[MACE-MPA-0 (machine-learned potential)] KNbSe3 (space group R3m) (remark: doubtful: the cell is unstable against strain in DFT): elastic stiffness coefficient c11 = 46.05 GPa, elastic stiffness coefficient c12 = 32.37 GPa, elastic stiffness coefficient c13 = 16.77 GPa, elastic stiffness coefficient c33 = 37.01 GPa, elastic stiffness coefficient c44 = -8.52 GPa
[PET-OMat-S (machine-learned potential)] cubic RuNiSi (space group F-43m): elastic stiffness coefficient c11 = 194.1 GPa, elastic stiffness coefficient c12 = 181.7 GPa, elastic stiffness coefficient c44 = -3.76 GPa
[r2SCAN meta-GGA] trigonal Sc₂BN₃ (space group P-3m1) (remark: doubtful: the cell is unstable against strain in DFT): elastic stiffness coefficient c11 = 106.2 GPa, elastic stiffness coefficient c12 = 468.3 GPa, elastic stiffness coefficient c13 = 115.9 GPa, elastic stiffness coefficient c33 = 492.7 GPa, elastic stiffness coefficient c44 = -50.80 GPa
[MACE-MPA-0+D3(BJ) (machine-learned potential)] trigonal BeMg₃O₄ (space group P3m1): elastic stiffness coefficient c11 = 126.4 GPa, elastic stiffness coefficient c12 = 178.1 GPa, elastic stiffness coefficient c13 = 92.75 GPa, elastic stiffness coefficient c33 = 227.4 GPa, elastic stiffness coefficient c44 = 46.80 GPa
[PBE+D3(BJ)] GeSSe (space group P3m1) (remark: doubtful): elastic stiffness coefficient c11 = 98.70 GPa
[rVV10] tetragonal SnMgO₂ (space group P4mm): elastic stiffness coefficient c11 = 98.14 GPa, elastic stiffness coefficient c12 = 75.20 GPa, elastic stiffness coefficient c13 = 7.94 GPa, elastic stiffness coefficient c33 = 17.54 GPa, elastic stiffness coefficient c44 = -4.87 GPa
[DFT-LDA] tetragonal Ti₂AgIn (space group P4mm) (remark: doubtful: the cell is unstable against strain in DFT): elastic stiffness coefficient c11 = 105.2 GPa, elastic stiffness coefficient c12 = 166.0 GPa, elastic stiffness coefficient c13 = 107.8 GPa, elastic stiffness coefficient c33 = 144.7 GPa, elastic stiffness coefficient c44 = 82.63 GPa
[SevenNet-l3i5 (machine-learned potential)] tetragonal SrB₁₂Si (space group P4/mmm): elastic stiffness coefficient c11 = 314.5 GPa, elastic stiffness coefficient c12 = 49.81 GPa, elastic stiffness coefficient c13 = 52.87 GPa, elastic stiffness coefficient c33 = 339.3 GPa, elastic stiffness coefficient c44 = -15.58 GPa
[rev-vdW-DF2] tetragonal CdSnO₂ (space group P4mm) (remark: doubtful: the cell is unstable against strain in DFT): elastic stiffness coefficient c11 = 40.24 GPa, elastic stiffness coefficient c12 = 56.49 GPa, elastic stiffness coefficient c13 = 13.20 GPa, elastic stiffness coefficient c33 = 26.00 GPa, elastic stiffness coefficient c44 = -18.62 GPa
[GFN1-xTB (tight binding)] InGa2SbN4 (space group P-42m): elastic stiffness coefficient c11 = 123.1 GPa, elastic stiffness coefficient c12 = 83.74 GPa, elastic stiffness coefficient c13 = 87.56 GPa, elastic stiffness coefficient c33 = 146.7 GPa, elastic stiffness coefficient c44 = -119.3 GPa
[MACE-MPA-0 (machine-learned potential)] cubic CdAgZn₂ (space group Fm-3m): elastic stiffness coefficient c11 = 57.38 GPa, elastic stiffness coefficient c12 = 70.94 GPa, elastic stiffness coefficient c44 = 27.60 GPa
[MACE-MPA-0 (machine-learned potential)] KPrH2 (space group P-3m1): elastic stiffness coefficient c11 = 45.88 GPa, elastic stiffness coefficient c12 = 11.28 GPa, elastic stiffness coefficient c13 = -10.76 GPa, elastic stiffness coefficient c33 = 18.42 GPa, elastic stiffness coefficient c44 = -1.33 GPa
[SevenNet-l3i5 (machine-learned potential)] rhombohedral IrAuCd₄Al₂ (space group R3m): elastic stiffness coefficient c11 = 96.49 GPa, elastic stiffness coefficient c12 = 105.7 GPa, elastic stiffness coefficient c13 = 45.04 GPa, elastic stiffness coefficient c33 = 49.22 GPa, elastic stiffness coefficient c44 = 7.77 GPa
[SevenNet-l3i5 (machine-learned potential)] Heusler MnCo2Sb (space group Fm-3m): elastic stiffness coefficient c11 = 160.4 GPa, elastic stiffness coefficient c12 = 168.5 GPa, elastic stiffness coefficient c44 = 78.62 GPa
[DFT-LDA] TlYTe2 (space group I4/mcm) (remark: doubtful: the cell is unstable against strain in DFT): elastic stiffness coefficient c11 = 38.00 GPa, elastic stiffness coefficient c12 = 11.31 GPa, elastic stiffness coefficient c13 = 17.01 GPa, elastic stiffness coefficient c33 = 77.42 GPa, elastic stiffness coefficient c44 = -57.81 GPa
[DFT (PBEsol)] trigonal GaBAsSb (space group P3m1) (remark: doubtful: the cell is unstable against strain in DFT): elastic stiffness coefficient c11 = 130.1 GPa, elastic stiffness coefficient c12 = 62.91 GPa, elastic stiffness coefficient c13 = 42.92 GPa, elastic stiffness coefficient c33 = 71.47 GPa, elastic stiffness coefficient c44 = -19.26 GPa
[PBE+D3(BJ)] tetragonal ZnSnO₂ (space group P4mm) (remark: doubtful: the cell is unstable against strain in DFT): elastic stiffness coefficient c11 = 90.45 GPa, elastic stiffness coefficient c12 = 83.82 GPa, elastic stiffness coefficient c13 = 9.53 GPa, elastic stiffness coefficient c33 = 20.30 GPa, elastic stiffness coefficient c44 = -5.18 GPa, Hill-averaged shear modulus GH = 12.53 GPa
[DFT (PBE)] trigonal AsAlNSb (space group P3m1) (remark: doubtful: the cell is unstable against strain in DFT): elastic stiffness coefficient c11 = -24.88 GPa, elastic stiffness coefficient c12 = 168.8 GPa, elastic stiffness coefficient c13 = 38.67 GPa, elastic stiffness coefficient c33 = 125.0 GPa, elastic stiffness coefficient c44 = 12.47 GPa
[SevenNet-0 (machine-learned potential)] rhombohedral Pb₂HfTiO₆ (space group R3m): elastic stiffness coefficient c11 = 218.7 GPa, elastic stiffness coefficient c12 = 102.7 GPa, elastic stiffness coefficient c13 = 70.61 GPa, elastic stiffness coefficient c33 = 196.0 GPa, elastic stiffness coefficient c44 = -9.50 GPa
[DFT (PBEsol)] cubic Au₂PdAg (space group F-43m) (remark: doubtful: the cell is unstable against strain in DFT): elastic stiffness coefficient c11 = 143.0 GPa, elastic stiffness coefficient c12 = 173.4 GPa, elastic stiffness coefficient c44 = 91.59 GPa
[DFT-LDA] tetragonal KTl₂AsO₄ (space group I-42m) (remark: doubtful: the cell is unstable against strain in DFT): elastic stiffness coefficient c11 = 82.22 GPa, elastic stiffness coefficient c12 = 48.71 GPa, elastic stiffness coefficient c13 = 26.58 GPa, elastic stiffness coefficient c33 = 62.42 GPa, elastic stiffness coefficient c44 = 0.87 GPa
[PET-OMAD-S (machine-learned potential)] tetragonal AuBS₂ (space group I-42d): elastic stiffness coefficient c11 = 20.54 GPa, elastic stiffness coefficient c12 = 260.2 GPa, elastic stiffness coefficient c13 = 87.80 GPa, elastic stiffness coefficient c33 = 149.6 GPa, elastic stiffness coefficient c44 = -14.80 GPa
[PET-OMat-S (machine-learned potential)] InBN2 (space group R3m): elastic stiffness coefficient c11 = -183.4 GPa, elastic stiffness coefficient c12 = 504.8 GPa, elastic stiffness coefficient c13 = 103.5 GPa, elastic stiffness coefficient c33 = 488.9 GPa, elastic stiffness coefficient c44 = 46.45 GPa
[CHGNet 0.3.0 (machine-learned potential)] trigonal Sr₂SiMnO₆ (space group P-3m1) (remark: not the ground state): elastic stiffness coefficient c11 = 144.0 GPa, elastic stiffness coefficient c12 = 57.62 GPa, elastic stiffness coefficient c13 = 28.31 GPa, elastic stiffness coefficient c33 = 278.3 GPa, elastic stiffness coefficient c44 = -2.69 GPa